## LaFeSi in P4/nmm, (001) surface, ending in La over Si
DFT-r2SCAN results
surface relaxation Δz of the outer La atoms (relative to the slab center, outward positive): -0.07 Å

## Ge2SeS in Pmc21, (012) surface, ending in S over Se and Ge, from the bulk band edges
DFT-HSE06 results
electron affinity χ: 4.0 eV

## Na2O3Sn(101) in C2/c, monoclinic, terminated by O over Na2SnO, from the bulk band edges
DFT-r2SCAN results
E_vac − E_VBM: 5.7 eV

## smithsonite (CO3Zn) in R-3c, rhombohedral, Cl substituting for O
DFT-HSE06 results
ε(1−/1+) − E_v: 3.98 eV
E_c − ε(1−/1+): 1.84 eV

## AsS3Sc in Pnma, orthorhombic, Ni substituting for Sc, growth conditions giving the lowest defect formation energy
r2SCAN+rVV10 with HSE06 band edges results
formation energy at the VBM for charge state +1: 0.23 eV
formation energy at the VBM for charge state 0: 0.87 eV
formation energy at the VBM for charge state -1: 1.87 eV
formation energy at the VBM for charge state -2: 3.93 eV
formation energy at the VBM for charge state -3: 5.88 eV

## InPS4 in I-4, (100) surface, ending in S over S and InP, from the bulk band edges
DFT-HSE06 results
E_vac − E_VBM: 7.1 eV

## distorted perovskite HfS3Sr, Hf-on-Sr antisite, growth conditions giving the lowest defect formation energy
r2SCAN with HSE06 band edges results
remark: further charges may be stable
formation energy with the Fermi level at midgap: -0.35 eV

## zinc-blende InP, B_i diffusion, q = +3
RPA+ on HSE06's orbitals results
remark: The lowest form's or the saddle's largest moves, in the smaller cell and then in HSE06, add up to over 0.8 Å, so HSE06's value is less sure
barrier to long-range migration in 3D: 1.17 eV

## zinc-blende SeZn, Ge_i diffusion, q = +2
RPA+ on r2SCAN's orbitals results
remark: this method missed its lab check
barrier to long-range migration in 3D: 0.73 eV

## Mg6TiO8 in Fm-3m, self-trapped hole
DFT-r2SCAN results
trapping energy E_trap: 0.58 eV
height of the level above the top of the valence band: 1.93 eV
strain energy of the distorted lattice: 1.35 eV
hopping barrier: 0.17 eV

## Ba2ZnMoO6 in Fm-3m, Zn on Ba's site
r2SCAN with HSE06 band edges results
ε(1+/2+) − E_v: 0.64 eV
E_c − ε(1+/2+): 2.98 eV
ε(0/1+) − E_v: 0.95 eV
E_c − ε(0/1+): 2.67 eV

## alpha-Al2O3 in R-3c, rhombohedral, Ca substituting for Al next to Zn substituting for Al
PBE0 results
remark: the host may rearrange around Ca_Al–Zn_Al(+1)
ε(0/1+) − E_v: 1.26 eV